Calculated properties

1. amorphous Ga-Zn oxide (Ga:Zn = 1:2), Zn atom (with a share of the trapped electrons; neighbours O at 1.93, 1.98 and 1.99 Å; nearest metal Ga at 2.47 Å; 1.51 Å from the defect) at an O vacancy (charge 0; the missing O was bonded to 1 Ga and 2 Zn; nearest metals Ga at 1.5 Å, Zn at 1.5 Å, Zn at 2.1 Å, Ga at 3.2 Å and Zn at 3.4 Å): LAK ΔSCF on r²SCAN geometries (remark: not checked against measurements; a learned potential made the glass) Zn 2p core-level binding energy shift relative to the Zn average in the defect-free film -0.01 eV
2. a Si dangling bond (backed by three Si) with Sb in place of the Si near the interface of Al2O3 on Si(001), 0.9 Å into the Si from interface 1, the upper (001) face of Si against Al2O3: HSE06 hybrid DFT (remark: one site in one model) net spin polarization N↑ − N↓ in charge state 0 0.00 μ_B, nearest-neighbour distance of the Sb atom (Sb–Si), q = 0 2.518 Å, net atomic charge on the Sb atom from IAO population analysis, charge state 0 0.13 e
3. 6-cation-layer rutile (P42/mnm) TiO₂(110) slab in vacuum, dopants in the second cation layer: 2 La for Ti and 1 O vacancy in a bare 2×1 cell of 38 Å²: one-shot HSE06 on r²SCAN+rVV10 orbitals and geometries (remark: not checked against measurements; one-shot gaps come out too wide in this compound; the k-mesh can miss a band edge) E_vac − E_CBM at the surface near the dopants 4.39 eV, EA (far face) 4.36 eV, calculated band gap (counting any surface states) 4.0 eV
4. amorphous InGaZnO₄ with 6.9 OH/nm², band of the torsion of OH bonded to Ga (mixed with the skeletal bend at Si bonded to four O; Ga-O stretch of O bonded to Ga and Si; 2 modes per cell) at the reacting site after the step O-H* + Si(OEt)4 → O-Si(OEt)3* + EtOH, simulation cell of 1.2 nm²: r²SCAN+rVV10 (remark: not checked against measurements; one small patch, and a learned potential made the glass; the product may have lower forms) IR intensity per cell with the field normal to the surface 13 km/mol
5. Ti₅Si₃ (No. 193), V_{Ti}-Nᵢ pair, vacancy on the 6g Ti site, in a hole beside the vacant site: RPBE + defect scattering theory (remark: not checked against measurements; only the initial slope, as a whole at.% may add far less; probably only metastable against splitting into two defects) direction-averaged residual resistivity per atomic percent in the dilute limit 87.3 μΩ cm per at.%
6. cuprite Cu₂O, Cl_{O} defect, spin-polarized, total moment 1 μB at charge state 0 and 0 μB at charge state -1, not the lowest-energy structure but a metastable one at charge state 0: HSE06 hybrid DFT (remark: it has rearranged away from the named sites; one charge is never the lowest (negative U)) mass-weighted structural difference ΔQ = (Σ mi ΔR_i²)^½ between charge states 0 and -1 9.21 amu^½ Å, maximum displacement of any atom between the q = 0 and q = -1 geometries 0.66 Å
7. amorphous In-Ga oxide (In:Ga = 1:5), O atom (bonded to 1 In and 2 Ga; 2.95 Å from the defect) at an O vacancy (charge 0; the missing O was bonded to 1 In and 2 Ga; nearest metals In at 1.4 Å, Ga at 1.5 Å, Ga at 2.5 Å, In at 3.4 Å and Ga at 3.6 Å): r2SCAN meta-GGA (remark: such values missed their lab check; a learned potential made the glass) ¹⁷O quadrupole coupling C_Q (eQV_zz/h) 5.38 MHz, EFG asymmetry parameter η 0.50
8. SiCl* + * → Cl* + Si* on Rh(100), with * a surface site: non-spin-polarized r²SCAN+rVV10//rev-vdW-DF2 (remark: the same calculation in rev-vdW-DF2 missed its lab check; these minima needn't be the lowest) forward reaction barrier relative to the local minimum directly before the TS 0.812 eV, reverse Ea from the product-side minimum next to the TS 1.106 eV
9. bare GaAs(110) surface, F atom (bonded to C; F-C 1.37 Å; one of 4 alike) of intact adsorbed hexafluorobutadiene, surface coverage 0.74 nm⁻²: r²SCAN ΔSCF on r²SCAN+rVV10 geometries (remark: not checked against measurements) F 1s core-level shift vs. the mean of the 4 F atoms bonded to C in gas-phase C₄F₆ -2.60 eV, initial-state contribution to the F 1s core-level shift relative to F bonded to C in gaseous C₄F₆, a mean over 4 such atoms -0.56 eV, final-state (screening) contribution to the F 1s binding-energy shift relative to F bonded to C in gaseous C₄F₆, averaged over 4 such atoms -2.04 eV
10. monoclinic (P21/c) ZrO2, clamped to the polar phase's (101) plane at +3% biaxial strain, in its own lowest orientation: DFT-LDA (remark: not checked against measurements) energy difference from the polar Pca2_1 film, E − E_film(Pca2_1) -55.7 meV per formula unit
11. t-HfO₂:Gd (P42/nmc) with 6.25% Gd on the cation sublattice and 1.56% charge-compensating V_O on the O sublattice, lattice-matched to the polar phase's (111) plane under +3% biaxial strain, own minimum-energy orientation, cation disorder from a single Hf₃₀Gd₂O₆₃ SQS: HSE06 on r²SCAN+rVV10 geometries (remark: the same calculation in r2SCAN+rVV10 missed its lab check; the tetragonal cell is distorted, and is tetragonal only on average) energy difference from the polar Pca2_1 film, E − E_film(Pca2_1) -4.9 meV per formula unit
12. α-GaN, Ta_{Ga} defect, in the q = +2 charge state: HSE06 (partly with r²SCAN force constants) + T-matrix (remark: not checked against measurements; the defect's scattering is probably a little low; a charged defect's resonance can depend on the cell's size; from a small supercell, whose images affect the defect strongly) lowest-lying phonon scattering resonance frequency, phase-shift derived, sharp or broad 3.6 THz
13. O-vacancy–2H complex near the interface of a SiO₂ overlayer on the polar GaN faces, Ga-face (0001) GaN/a-SiO₂ interface 1, 0.7 Å into the SiO₂: r2SCAN meta-GGA (remark: one site in one model; not checked against measurements) total binding energy with respect to 2 isolated H atoms (positive = stable), with the charge state held at +2 6.13 eV, total binding energy with respect to 2 isolated H atoms (positive = stable), with the charge state held at +1 5.71 eV, total binding energy with respect to 2 isolated H atoms (positive = stable), with the charge state held at 0 6.04 eV, binding energy relative to 2 free H atoms (positive if bound), Fermi level at the VBM of GaN 6.13 eV, energy released on binding 2 free H atoms, EF at mid-gap of GaN 6.12 eV, binding energy vs. 2 free H atoms (bound if > 0), Fermi energy at the conduction-band minimum of GaN 6.04 eV
14. bilayer of α-In₂Se₃-type In₂S₃, upper layer fourfold side up and lower layer fourfold side down, sliding from AbBcA BaCcB to AbBcA CbAaC stacking, 1 GPa pressure applied perpendicular to the layers, first letter is the lowest site, anion sites in capitals: rev-vdW-DF2 (remark: not checked against measurements) second-order 2D elastic constant C11 of a single sheet 78.2 N/m, second-order 2D elastic constant C12 of a single sheet 28.0 N/m
15. HfZrO4 (Pc), Ag on Hf's site, polar orthorhombic phase, Hf and Zr in alternate (001) planes, charge +1, spin 1, about C1 symmetry, nucleus: Zr with 7 O at 2.02 to 2.26 Å, 4.37 Å from the atom with the most spin: PBEsol on HSE06 geometries (remark: not checked against measurements; a lower, rearranged state exists) e²qQ/h (⁹¹Zr) -37.1 MHz
16. SiC (No. 186), substitutional Nb on the Si site at the Si-core vacancy-type Frank partial, 4H polytype, b = 1/4[0001], line direction ⟨11-20⟩, fault plane (0001), lowest-energy core found, one defect every 12.3 Å along the line: r2SCAN meta-GGA (remark: this method missed its lab check in Si) segregation energy to the dislocation with EF at VBM + 0.57 eV, sign chosen so that positive means attraction 1.32 eV, segregation energy to the dislocation with EF at VBM + 1.74 eV, sign chosen so that positive means attraction 1.80 eV
17. amorphous SiO₂ with 4.1 OH/nm², band of the O-H stretch of weakly hydrogen-bonded OH bonded to Si (one mode per cell) at the reacting site after the step O-H* + O-MoOCl3* → (O)2MoOCl2* + HCl (earlier: MoOCl4 binds at O-H and loses Cl as HCl), simulation cell of 1.5 nm²: rev-vdW-DF2 (remark: such values missed their lab check in r2SCAN+rVV10; one small patch, and a learned potential made the glass; the product may have lower forms) harmonic wavenumber 3457 cm⁻¹
18. amorphous ternary oxide containing indium and zinc in a mole ratio of 1 to 2, Zn atom (with a share of the trapped electrons; neighbours O at 1.95, 2.01 and 2.07 Å; nearest metal Zn at 2.53 Å; 1.65 Å from the defect) at an O vacancy (charge 0; the missing O was bonded to 1 In and 3 Zn; nearest metals Zn at 1.5 Å, Zn at 1.7 Å, Zn at 1.8 Å, In at 2.8 Å and In at 2.9 Å): r2SCAN meta-GGA (remark: a learned potential made the glass) gain ΔNs in sphere-integrated s-state occupation, referenced to the same atom in the defect-free system 0.06
19. TS2 (In–N bond cleavage, InN model cluster InCl₂(H₂O)-NHIn(OH)₂(H₂O), aqueous HF + H₃O⁺ etchant), 3 further explicit waters, etchant at 1 mol/L, its parts already together, a path on which the metal first binds the new group; at this point: In-N breaks and H transfer: B3LYP-D4/C-PCM In–N distance to the leaving group 2.967 Å, magnitude of the imaginary wavenumber 143 cm⁻¹
20. LaF3(0001), reaction La(SCH3)2* + F* → La vacancy + LaF(SCH3)2(g) at a top La atom (originally bonded to 9 F), 1.33 nm² cell: ωB97M-V//r²SCAN+rVV10 (remark: not checked against measurements) energy to desorb the etch product 7.11 eV
21. polar orthorhombic (Pca21) HfO2 with Y on 6.25% of the cation sites and compensating vacancies on 1.56% of the O sites, (111) film at 0% biaxial strain, one quasi-random Hf30Y2O63 cell, uniform polarization reversal with the polar and spacer layers swapping roles: DFT-LDA (remark: the same calculation in r2SCAN+rVV10 missed its lab check; real films switch at far lower fields) intrinsic coercive field for forward switching, from the steepest slope of the energy path 13.7 MV/cm, homogeneous-switching coercive field from the path's steepest slope, backward 10.9 MV/cm
22. Ni₃Al (No. 221), randomly distributed substitutional Ni on Al sites, 23% Al-site defects, equivalent to 5.8 in every 100 lattice sites, spins initialized ferromagnetically: DFT (PBEsol) r.m.s. atomic displacement √⟨u²⟩ relative to the lattice sites 0.02 Å, largest principal strain against the perfect crystal at equal volume, in any cell, uncertain by up to 2 points 0.0 %
23. TiN (No. 225), periodically ordered alloy containing 1 Cu_Ti per 8 Ti lattice sites, R3m Ti₇CuN₈ cell, zero net charge, [100] tensile loading, transverse and shear stresses relaxed: r2SCAN meta-GGA (remark: the cell distorts with no load, and only one orientation of that was followed) relative change in volume ΔV/V0 under 1% tensile strain 0.4 %, relative change in volume ΔV/V0 under 2.5% tensile strain 1.2 %, relative change in volume ΔV/V0 under 5% tensile strain 2.6 %, relative change in volume ΔV/V0 under 6.2% tensile strain 3.3 %, relative change in volume ΔV/V0 under 7.5% tensile strain 4.1 %, relative change in volume ΔV/V0 under 8.8% tensile strain 4.9 %
24. cleavage of the Si–O bond in Si(CH₃)(OH)₂-OSi(OH)₃, a molecular model of low-k organosilicate glass, by the H₂PO₄⁻ ion in water, associative pathway, 3 additional explicit waters, etchant concentration 1 mol/L: LC-ωPBE-D3(BJ)/SMD//B3LYP-D4 (remark: this method missed its lab check) Gibbs energy of activation at 25 °C taken as the largest increase from the reactants or any preceding minimum 79.1 kJ/mol, log10 k (Eyring, per bond, k in s⁻¹, 25 °C, 1 M etchant) -1.1
25. monoclinic Ga₂O₃, P_{O} defect, O site, CN = 3 (Ga), d_avg = 1.87 Å, M = 1 μB (q = +2), 0 μB (q = +1), metastable at q = +2: HISS (remark: one charge is never the lowest (negative U); the host also self-traps holes; from an extrapolated curve; such barriers missed their lab check, and real ones can be far lower) ΔEb for hole capture, q = +1 (classical, from potential energy curves along the configuration coordinate) 0.05 eV
26. wurtzite AlN (No. 186), Ni_{Al} defect, charge 0, spin 3/2, about C3v symmetry, nucleus: Ni with 4 N at 1.93 to 1.95 Å, part of the defect and with the most spin: HSE06 hybrid DFT (remark: transition-metal guests' couplings missed their lab check; the orbital term is left out, and may be large) axial nickel-61 hyperfine coupling constant b (convention A∥ = a + 2b) 2.48 MHz
27. an O vacancy near the interface of amorphous ZrO2 on amorphous SiO2, 1.2 Å into the amorphous ZrO2 from interface 1: r2SCAN meta-GGA (remark: one site in one model; shallow levels aren't counted; the defect moves or rebonds away from this site; a lower structure may be missing) stable charge state at the VBM of amorphous ZrO₂ 2 e, charge state of lowest formation energy at the conduction band minimum of amorphous ZrO₂ 0.00 e
28. amorphous ternary oxide containing indium and zinc in a mole ratio of 5 to 1, In atom (bonded to 5 O; 2.91 Å from the defect) at interstitial H (charge -1; as H on metal; nearest metals In at 1.9 Å, In at 2.0 Å, In at 2.9 Å, In at 3.1 Å and In at 3.3 Å): r2SCAN meta-GGA (remark: such values missed their lab check, which had only other elements; a learned potential made the glass; usually not the lowest form at this charge; includes a lasting rearrangement of the glass; the sign means little, as η is near 1) C_Q(¹¹⁵In) -176 MHz, EFG asymmetry parameter η 0.99
29. NbAl₃ (No. 139), D0₂₂ type, at a constant hydrostatic tensile stress of 2 GPa: r2SCAN meta-GGA a 3.851 Å, lattice parameter c 8.618 Å
30. Zr on Si's site near the interface of Hf0.5Zr0.5O2/SiO2 on Si(001), depth 2.5 Å in a-SiO₂ from interface 4, the lower face of Si(001), with 4 O nearest neighbours: r2SCAN meta-GGA (remark: one site in one model; shallow levels aren't counted) thermodynamically stable charge state across the entire band gap of Si 0.00 e
31. SiH₃N(CH₃)₂ on the Si-terminated tetragonal MoSi₂(112) surface at an initial Br coverage of 6.5 atoms/nm², A = 1.24 nm²: optB88-vdW//rev-vdW-DF2 (remark: the same calculation in rev-vdW-DF2 missed its lab check on clean surfaces; the surface itself rearranges; the layer rearranges into a higher form than its reference, and a lower one may exist; the layer has a lower arrangement that the search missed) adsorption energy, with more negative values meaning stronger binding -0.53 eV, ΔΔE_ads vs. clean surface (positive = weaker binding) 0.78 eV
32. Al vacancy near the interface of pseudomorphic Al₀.₅Ga₀.₅N on GaN(0001), 4.1 Å into the Al0.5Ga0.5N from interface 1, the Ga face, (0001), of GaN against Al0.5Ga0.5N, at a site bonded to 4 N, Fermi level at the VBM of GaN, against fcc Al: r2SCAN meta-GGA (remark: one site in one model; a broken-symmetry spin state; not checked against measurements) formation energy of the defect with charge q = +1 9.30 eV